Al-site Cl at the symmetric tilt grain boundary with (101) boundary plane and [010] tilt axis in θ-CuAl2, segregation site: most compressed Al, boundary area per solute atom = 0.92 nm² by r²SCAN (remark: not checked against measurements; a lower structure of the clean boundary exists; the solute relaxes over 1 Å off that site) -> E_seg relative to a substitutional site in bulk CuAl2 (negative if bound) -0.43 eV
m-hafnium(IV) oxide, B at an interstitial site, μ_tot(q = -1) = 0 μB, μ_tot(q = -2) = 1 μB by r2SCAN + one-dimensional multiphonon theory with HSE06 coupling (remark: one charge is never the lowest (negative U); from an extrapolated curve; such values missed their lab check badly, and real capture can be far faster) -> direct nonradiative multiphonon electron capture cross section at T = 300 K, initial charge state -1 2.2e-20 cm²
NH3 on Ni/Si-terminated NiSi(111) by rev-vdW-DF2 (remark: this method missed its lab check on binding energies) -> harmonic Gibbs free energy of adsorption at 10 Pa and 200 °C -0.01 eV, harmonic Gibbs free energy of adsorption at 10 Pa and 300 °C 0.21 eV, harmonic Gibbs free energy of adsorption at 10 Pa and 400 °C 0.43 eV
gas-phase oxidative addition CoCp(CO) + SiH2Cl2 → CoH(SiHCl2)Cp(CO) by collision-limit rate theory on ωB97M-V//ωB97X-D3(BJ) (remark: this method missed its lab check on rates; no saddle was found, and the real rate may be far lower; needs a change of spin, so may be far slower; may be far slower at low pressure) -> log10 of the upper-bound rate coefficient in cm³/(molecule·s) at the high-pressure limit (HPL) for the singlet route at 100 °C -9.5, log10 of the upper-bound rate coefficient in cm³/(molecule·s) at the high-pressure limit (HPL) for the singlet route at 200 °C -9.5, log10 of the upper-bound rate coefficient in cm³/(molecule·s) at the high-pressure limit (HPL) for the singlet route at 300 °C -9.5, log10 of the upper-bound rate coefficient in cm³/(molecule·s) at the high-pressure limit (HPL) for the singlet route at 400 °C -9.6
C at the coincidence boundary between Rh (111) and Ti (0001), most stable site, one solute atom per 1.00 nm², matched at 16:13 surface cells, rotated by 13.9°, Ti strained by 1.6% and 1.6% by r²SCAN (remark: an idealized interface, with no sites tried inside the Ti; a lower structure may exist) -> solute-to-nearest-Rh distance for the C solute 2.00 Å, solute-to-nearest-Ti distance for the C solute 2.17 Å, C solute Voronoi volume 9.9 Å³
non-crystalline Ga-Zn oxide of metal composition Ga:Zn = 1:1, O atom (bonded to 2 Ga and 1 Zn at 1.84 to 1.98 Å), pristine structure from quench run 2 by HSE06 on r2SCAN geometries (remark: such values missed their lab check; a learned potential made the glass) -> oxygen-17 quadrupolar coupling C_Q 4.65 MHz
host O atom near the interface of a-HfO2 on a-In3GaZn2O8, 1.2 Å into the amorphous HfO2 from interface 2, total charge +1, reaction: O-H → H on another O, sought towards the channel's middle by HISS + transition-state theory with a kT/h prefactor (remark: one path at one site in one model; not checked against measurements) -> log10 of the zero-point-energy-corrected forward reaction frequency in Hz (s⁻¹) at 125 °C 10.1, log10 of the zero-point-energy-corrected forward reaction frequency in Hz (s⁻¹) at 400 °C 11.5
amorphous In-Ga-Zn-O (In:Ga:Zn = 2:1:1), In atom (neighbours O at 2.00, 2.03, 2.09 and 2.12 Å; nearest metal In at 3.16 Å; 2.61 Å from the defect) at an O vacancy (charge +2; the missing O was bonded to 3 In and 1 Zn; nearest metals In at 2.4 Å, Zn at 2.5 Å, In at 2.6 Å, In at 2.6 Å and In at 3.4 Å) by r2SCAN ΔSCF (remark: not checked against measurements; a learned potential made the glass; without the cell's charged background, about 0.2 eV higher per unit of positive charge) -> XPS chemical shift ΔE_b of the In 3d level relative to its mean in the defect-free film 0.75 eV
methylated a-SiO2 representing SiOCH, with surface densities of 2.8 nm⁻² for Si-CH3 and 1.4 nm⁻² for OH, reaction O-H* + Ru(C6H6)(chd) → O-Ru(chd)(C6H6·H)* (Ru(C6H6)(chd) = (benzene)(1,3-cyclohexadiene)ruthenium), lateral cell area: 1.45 nm² by HSE06-D3(BJ)//r2SCAN+rVV10 (remark: not checked against measurements; one patch of a glass that a learned potential made; the slab may have a lower form) -> final-state energy with products adsorbed, relative to reactants at infinite separation 0.05 eV
HCHO(ads) on β-Mo2N(001) (Mo/N-term.) by optB88-vdW//rev-vdW-DF2 (remark: the same calculation in rev-vdW-DF2 missed its lab check) -> ΔE_ads (negative for stable adsorption) -2.27 eV, ΔE_f (vs. CH4(g), H2O(g), H2(g)) -0.01 eV
diamond cubic elemental silicon in Fd-3m, substitutional Pt complexed with substitutional C, charge 0, C3v symmetry, local vibrational mode: the highest of 2, 2-fold degenerate by r²SCAN -> KE(defect C)/KE(mode) 0.77, fraction of the mode's kinetic energy on a Si atom 1.94 Å from the defect's C atom 0.08, greater of the fractional contributions to the mode kinetic energy from the 2 Si neighbours 1.96 Å away from the C of the defect 0.07, kinetic energy fraction of the mode localized on the smaller contributor of the 2 Si neighbors at 1.96 Å from the defect C 0.07
initially clean monoclinic ZrO2(-111) with 0.8 O per nm² each replaced by 2 Cl, lateral cell area of 1.33 nm² by r2SCAN+rVV10 (remark: from a provisional projection) -> average Cl–Zr ICOHP of added Cl bonded to 2 Zr -2.60 eV, mean ICOBI per Cl–Zr bond, added Cl with 2 Zr neighbors 0.41
clean (0001) surface of cobalt, surface Co atom (bonded to H and 9 Co, and to Si of the adsorbate; 0.1 Å above the adsorbate-free surface's top heavy atom; one of 4 alike) beside reacted Si2H6 (split into H4Si2 (on Co) and 2 × H (on Co)), 1.19 nm⁻² coverage by PBEsol ΔSCF on r2SCAN+rVV10 geometries (remark: its lab check passed, but had no case like this; its calibration, in a metal, may not carry over; other products may be lower; about the mean of a spin-split line) -> Co 2p3/2 BE (vs. E_F, one-point calibration to experiment) 778.30 eV
the aqueous cleavage of the Si-O bond of Si(OSiH3)F2-OSiH3 (a cluster model of SiO2) by H2O2 (keeping its O-O bond), 3 further explicit waters, etchant at 1 mol/L, associative path by r2SCAN-D4/SMD//B3LYP-D4 (remark: this method missed its lab check) -> Gibbs free energy of association of the separated reactants into the reactant complex at 25 °C 28.6 kJ/mol, ΔG(separated reactants → intermediate adduct) at 25 °C 44.4 kJ/mol, free-energy change from the separated reactants to the second transition state (Si–O bond scission accompanied by hydrogen transfer) at 25 °C 69.0 kJ/mol, relative Gibbs energy of the post-reaction complex (25 °C, separated reactants as zero) 56.2 kJ/mol
first transition state in the aqueous cleavage of the Ge-N bond of Ge(OH)3-NHGe(OH)3 (a cluster model of the oxidised surface of a nitride of Ge) by acid hydrolysis with H3O⁺, 3 further explicit waters, etchant at 1 mol/L, associative path; at this point: Ge-O forms by ωB97M-V/SMD//B3LYP-D4 -> Ge–N(leaving group) Wiberg bond index 0.58, IAO partial charge of the central Ge 1.75 e, leaving-nitrogen IAO charge -0.89 e, Wiberg index of the developing Ge···O bond 0.09
V_Si near the SiO2/Si0.75Ge0.25(001) interface (Si0.75Ge0.25 pseudomorphic to Si), 3.3 Å into the Si0.75Ge0.25 from interface 2, at a site bonded to 1 Ge + 3 Si, Fermi level at the VBM of Si0.75Ge0.25, against Si by HISS (remark: one site in one model; the defect moves or rebonds away from this site; not checked against measurements) -> ΔE_f, charge state -1 3.68 eV